Calculated properties

* Ba2Nb2O7 (space group C2/m, no. 12): PBEsol calculated band gap 4.35 eV
* In2Al2P3As (space group R3m): HSE06 calculated band gap 1.50 eV
* Ga4In2N2Sb3As (space group P1, no. 1): vdW-DF3-opt2 calculated band gap 0.00 eV
* B6As5N (space group P31m): DD-PBE0 calculated band gap 1.46 eV
* CsAgI2 (space group P4/nmm): r2SCAN calculated band gap 1.78 eV
* ScNb2Mn3 (space group P4/mmm, no. 123), P = 2 GPa: r2SCAN calculated band gap 0.00 eV
* Pd5Ag3 (space group Cmmm, no. 65), uniaxially strained by +0.8% along [010]: HISS calculated band gap 0.00 eV
* MgHgTe2 (space group Pmn21), at 2 GPa: PBEsol calculated band gap 0.70 eV
* PbSi5 (space group C2/m, no. 12), +1.2% equibiaxial strain in (001): LDA calculated band gap 0.00 eV
* ZrIrPdAl (space group F-43m, no. 216): HSE03 calculated band gap 0.00 eV
* HfPtCu4 (space group F-43m, no. 216): sX-LDA calculated band gap 0.00 eV
* Ti3InGa2 (space group P4/mmm, no. 123): HISS calculated band gap 0.00 eV